* MgZnO2 (P3m1), P3m1 order with 38% unlike pairs: MACE-MPA-0+D3(BJ) (machine-learned potential) formation energy -2.21 eV/atom
* Ge2SSe, sheet, +4% uniaxial strain along a shortest lattice vector, other dimensions held: LDA calculated smallest direct gap 1.166 eV
* wurtzite AlAs: MACE-MPA-0 (machine-learned potential) shear modulus (Hill average) 34.47 GPa, Young's modulus (Hill average) 91.17 GPa, elastic constant C11 132.6 GPa, elastic constant C12 66.16 GPa, elastic constant C13 53.11 GPa, elastic constant C33 161.3 GPa; vs expt.: AlAs (F-43m): shear modulus = 44 GPa, Young's modulus = 116 GPa
* Ag2CuSn (P3m1): MACE-MPA-0 (machine-learned potential) formation energy 0.15 eV/atom
* CdHgZr2S6 (R32, rhombohedral), -0.8% biaxial strain in the (0001) plane: LDA (remark: doubtful) hole mass (harmonic mean over directions) 0.638 m_e
* NiBr2, atomically thin sheet, on the lattice of NiCl2: PBE net magnetic moment 0.67 μB/atom
* TaZrTiS6, atomically thin sheet: PBE density of states within about 0.2 eV of the Fermi level 0.450 states/eV per atom
* Ga2AlP3 (I-4m2), on the lattice of Ga2AlAs3: PBEsol elastic constant C13 26.06 GPa, elastic constant C33 94.70 GPa, elastic constant C44 53.87 GPa, Poisson's ratio (Hill average) 0.148, longitudinal speed of sound in a polycrystal 5.875 km/s, transverse speed of sound in a polycrystal 3.778 km/s
* ordered Nb0.5Ta0.5Si (Pmm2, orthorhombic), at 2.5 GPa: r²SCAN volume 15.4 Å³/atom
* Zr6GaSn (P-6m2, hexagonal), -1% biaxial strain in the (0001) plane: PBE energy relative to the unstrained cell 3.221 meV/atom, mean in-plane stress, positive in tension -2.110 GPa
* ScCu2InO4 (C2/m, monoclinic), -3% biaxial strain in the (010) plane: PBEsol (remark: doubtful) hole mass (harmonic mean over directions) 2.200 m_e
* ZrSnSe4, atomically thin sheet: PBE work function 5.87 eV
* W3NbS8 (P-6m2, hexagonal): PBE+D3(BJ) calculated band gap 0.00 eV
* Li3PS4 (I-42m, tetragonal), -0.75% biaxial strain in the (110) plane: GLLB-SC calculated band gap 4.90 eV
* MgLi2 (Fd-3m, cubic), +2% biaxial strain in the (001) plane: PBEsol volume 20.2 Å³/atom
* GeSi2O6 (C2): PBE lattice constant a 8.802 Å, lattice constant b 5.000 Å, lattice constant c 5.586 Å, density 3.037 g/cm³, mean distance to the nearest neighbour 1.656 Å, β of the conventional cell 90.67 °